crystal & case & method & remark & result \\
\hline
amorphous In-Ga-Zn-O (In:Ga:Zn = 1:3:2) & Ga atom (bonded to 5 O and 1 H; to 4 O without the defect; 1.55 Å from the defect) at an O vacancy holding one H (charge -1; as H on metal; the missing O was bonded to 1 In, 1 Ga and 2 Zn; nearest metals Ga at 1.5 Å, Zn at 1.9 Å, Zn at 2.6 Å, In at 2.7 Å and Ga at 3.6 Å) & r2SCAN & such values missed their lab check; a learned potential made the glass; it may ionize in a larger cell; metals trap two of the electrons, and in HSE06 such forms are almost never as stable as charge +1 & quadrupole coupling C_Q of ⁷¹Ga 7.2 MHz; field-gradient asymmetry η 0.53 \\
amorphous In-Ga-Zn-O (In:Ga:Zn = 2:2:1) & Ga atom (bonded to 6 O; to 5 O without the defect; 3.65 Å from the defect) at interstitial H (charge -1; as H on metal; nearest metals Ga at 1.8 Å, In at 2.0 Å, In at 2.7 Å, In at 3.0 Å and Ga at 3.0 Å) & HSE06 on r2SCAN geometries & such values missed their lab check; a learned potential made the glass; usually not the lowest form at this charge & quadrupole coupling C_Q of ⁷¹Ga -18.4 MHz \\
low-density amorphous InGaZnO$_4$ (5.53 g/cm³) & Ga atom (bonded to 4 O; 3.59 Å from the defect) at interstitial H (charge -1; as H on metal; nearest metals In at 2.0 Å, In at 2.0 Å, Zn at 2.4 Å, Zn at 2.9 Å and In at 3.1 Å) & HSE06 on r2SCAN geometries & such values missed their lab check; a learned potential made the glass; usually not the lowest form at this charge & quadrupole coupling C_Q of ⁷¹Ga 12.8 MHz \\
amorphous In-Ga-Zn oxide (In:Ga:Zn = 1:4:1) & Ga atom (bonded to 4 O; to 5 O without the defect; 3.57 Å from the defect) at an O vacancy (charge +2; the missing O was bonded to 1 In and 2 Ga; nearest metals Ga at 1.7 Å, Ga at 2.1 Å, In at 2.8 Å, Zn at 3.0 Å and Ga at 3.4 Å) & LAK on r2SCAN geometries & such values missed their lab check; a learned potential made the glass & quadrupole coupling C_Q of ⁷¹Ga 21.6 MHz \\
amorphous Ga2O3 & Ga atom (bonded to 5 O at 1.89 to 2.06 Å), defect-free, quenched sample 1 & HSE06 on r2SCAN geometries & such values missed their lab check; a learned potential made the glass & quadrupole coupling C_Q of ⁷¹Ga -7.1 MHz \\
amorphous Ga-Zn mixed oxide with a molar Ga-to-Zn ratio of 1:2 & Ga atom (bonded to 4 O; 3.91 Å from the defect) at an O vacancy (charge 0; the missing O was bonded to 4 Zn; nearest metals Zn at 1.5 Å, Zn at 1.5 Å, Zn at 1.8 Å, Ga at 2.9 Å and Zn at 3.0 Å) & r2SCAN & such values missed their lab check; a learned potential made the glass; the sign means little, as η is near 1 & quadrupole coupling C_Q of ⁷¹Ga 9.4 MHz; field-gradient asymmetry η 0.90 \\
amorphous Ga-Zn mixed oxide with a molar Ga-to-Zn ratio of 5:1 & Ga atom (bonded to 4 O; 3.33 Å from the defect) at interstitial H (charge -1; as H on metal; nearest metals Ga at 1.6 Å, Ga at 2.1 Å, Ga at 3.0 Å, Ga at 3.1 Å and Zn at 3.3 Å) & HSE06 on r2SCAN geometries & such values missed their lab check; a learned potential made the glass; usually not the lowest form at this charge; includes a lasting rearrangement of the glass & quadrupole coupling C_Q of ⁷¹Ga -15.9 MHz \\
amorphous In-Ga-Zn-O (In:Ga:Zn = 1:1:4) & Ga atom (bonded to 4 O; 2.35 Å from the defect) at interstitial H (charge -1; as H on metal; nearest metals In at 1.8 Å, Ga at 2.4 Å, Zn at 2.6 Å, Zn at 2.7 Å and Ga at 3.3 Å) & r2SCAN & such values missed their lab check; a learned potential made the glass; usually not the lowest form at this charge & quadrupole coupling C_Q of ⁷¹Ga -25.3 MHz; field-gradient asymmetry η 0.42 \\
amorphous In-Ga-Zn oxide (In:Ga:Zn = 5:1:3) & Ga atom (bonded to 4 O; 3.09 Å from the defect) at interstitial H (charge -1; as a hydroxyl; nearest metals Zn at 2.3 Å, Zn at 2.6 Å, Zn at 2.6 Å, In at 2.7 Å and Ga at 3.0 Å) & HSE06 on r2SCAN geometries & such values missed their lab check; a learned potential made the glass; it may ionize in a larger cell; metals trap two of the electrons, and in HSE06 such forms are almost never as stable as charge +1 & quadrupole coupling C_Q of ⁷¹Ga 15.6 MHz \\
amorphous In-Ga-Zn oxide (In:Ga:Zn = 2:1:1) & Ga atom (bonded to 4 O at 1.84 to 1.86 Å), defect-free, quenched sample 3 & HSE06 on r2SCAN geometries & such values missed their lab check; a learned potential made the glass & quadrupole coupling C_Q of ⁷¹Ga -10.6 MHz \\
amorphous In-Ga-Zn-O (In:Ga:Zn = 3:1:1) & Ga atom (bonded to 4 O at 1.83 to 1.86 Å), defect-free, melt-quenched sample 2 & LAK on r2SCAN geometries & such values missed their lab check; a learned potential made the glass & quadrupole coupling C_Q of ⁷¹Ga 15.2 MHz \\
amorphous In-Ga mixed oxide with a molar In-to-Ga ratio of 1:5 & Ga atom (bonded to 5 O; 2.83 Å from the defect) at interstitial H (charge -1; as H on metal; nearest metals Ga at 1.5 Å, Ga at 2.8 Å, Ga at 3.1 Å, Ga at 3.3 Å and In at 3.4 Å) & LAK on r2SCAN geometries & such values missed their lab check; a learned potential made the glass; usually not the lowest form at this charge & quadrupole coupling C_Q of ⁷¹Ga 13.7 MHz \\